compound & system & theory & remark & ΔE relative to the polar Pca2_1 phase [meV per formula unit] \\
\hline
monoclinic (P21/c) Hf0.75Zr0.25O2 with Y on 12.5% of the cation sites and compensating vacancies on 3.12% of the O sites & stress-free, one quasi-random Hf21Zr7Y4O62 cell & DFT (LDA) & not checked against measurements & -17.2 \\
antipolar orthorhombic (Pbca) ZrO2 with Sr on 3.12% of the cation sites and W on 3.12% of the cation sites & stress-free, one quasi-random Zr30SrWO64 cell & DFT-PBEsol & not checked against measurements & -13.1 \\
Hf0.75Zr0.25O2 + 12.5 at.% Gd (cation basis), orthorhombic Pbca, antipolar, with 3.12% of O sites empty to balance the dopant charge & stress-free, Hf21Zr7Gd4O62 SQS supercell, one configuration & DFT-PBEsol & not checked against measurements & -0.5 \\
tetragonal (P42/nmc) HfO2 with N on 3.12% and F on 3.12% of the anion sites & Hf32O60N2F2 cell at its equilibrium lattice parameters & DFT-PBEsol & the same calculation in r2SCAN+rVV10 missed its lab check; the tetragonal cell is distorted, and is tetragonal only on average & 59.6 \\